DFT results

* Tl4N2Br5 (C2/m): r²SCAN+rVV10 plasma frequency 1.25 eV, rms Fermi velocity 2.42 ×10⁵ m/s, resistivity times mean free path 79.5 ×10⁻¹⁶ Ω m², lowest plasma frequency 0.44 eV, highest plasma frequency 1.56 eV, resistivity times mean free path along best axis 53.8 ×10⁻¹⁶ Ω m²
* PdBa3O (C2/c): r²SCAN+rVV10 plasma frequency 1.36 eV, rms Fermi velocity 2.19 ×10⁵ m/s, resistivity times mean free path 61.8 ×10⁻¹⁶ Ω m², lowest plasma frequency 0.93 eV, highest plasma frequency 1.59 eV, resistivity times mean free path along best axis 44.9 ×10⁻¹⁶ Ω m²
* GaCuY2 (P4/mmm): r2SCAN plasma frequency 3.97 eV, rms Fermi velocity 4.66 ×10⁵ m/s, resistivity times mean free path 15.5 ×10⁻¹⁶ Ω m², lowest plasma frequency 3.86 eV, highest plasma frequency 4.02 eV, resistivity times mean free path along best axis 15.3 ×10⁻¹⁶ Ω m²
* GaZn2La2 (C2/m): r2SCAN plasma frequency 2.28 eV, rms Fermi velocity 2.57 ×10⁵ m/s, resistivity times mean free path 26.8 ×10⁻¹⁶ Ω m², lowest plasma frequency 1.90 eV, highest plasma frequency 2.53 eV, resistivity times mean free path along best axis 21.0 ×10⁻¹⁶ Ω m²